Computed values

Q: What does LDA give for the (110) facet of tetragonal TaWSi4 (space group P4/mmm) (9.1 Å thick film)?
A: The work function Φ is 4.73 eV.

Task: estimate the GGA-PBEsol result for the (110) facet of tetragonal PtNi2CuAl4 (space group P4mm) (4.1 Å thick film).
Answer: work function Φ 4.80 eV

Q: What does GGA-PBEsol give for the (11-20) surface of PdAuNiSn2 (space group P3m1) (6.6 Å film)?
A: The work function Φ is 4.55 eV.

Task: estimate the r²SCAN result for the (100) facet of tetragonal VCo4Ga3 (space group I4/mmm) (8.0 Å thick film) (remark: doubtful).
Answer: work function Φ 4.70 eV

Task: estimate the GGA-PBEsol result for a (110)-oriented film of Zr2FeIn (thickness ≈ 9 Å, indices referred to the ordered cell).
Answer: work function Φ 4.11 eV

Task: estimate the rVV10 result for an ultrathin sheet of triclinic SbP (space group P-1) (number of layers: 1) (remark: doubtful).
Answer: work function Φ 4.55 eV

Task: estimate the GGA-PBEsol result for the (101) facet of tetragonal Sr3Co2O4Cl2 (space group I4/mmm) (3.8 Å thick film).
Answer: work function Φ 4.59 eV

Q: What does GGA-PBEsol give for a (110)-oriented film of NbPt2 (~10 Å thick)?
A: The work function Φ is 4.92 eV.

Q: What does HSE give for the (010) facet of orthorhombic Pd4Au3 (space group Immm) (9.9 Å thick film)?
A: The work function Φ is 5.17 eV.

Task: estimate the r²SCAN result for the (100) facet of orthorhombic PbSn2Te3 (space group Immm) (6.7 Å thick film) (remark: doubtful).
Answer: work function Φ 4.38 eV

Task: estimate the HSE result for the (10-10) facet of hexagonal Sc3Pd2In3 (space group P-62m) (12.8 Å thick film).
Answer: work function Φ 3.63 eV

Q: What does vdW-DF-cx give for the (010) surface of VPd5 (space group Cmmm) (22.8 Å film) (remark: doubtful)?
A: The work function Φ is 4.74 eV.

Q: What does r2SCAN+SOC give for the (100) facet of CrB-type ScGa (7.9 Å thick film)?
A: The work function Φ is 3.56 eV.

Q: What does HSE give for the (100) facet of tetragonal Ru5Ir4 (space group I4/mmm) (8.0 Å thick film)?
A: The work function Φ is 4.39 eV.

Task: estimate the GGA-PBEsol result for a (110)-oriented film of MgY2Au (~8 Å thick).
Answer: work function Φ 3.61 eV

Q: What does GGA-PBEsol give for the (10-10) facet of hexagonal PdNi5 (space group P-62m) (11.3 Å thick film)?
A: The work function Φ is 4.63 eV.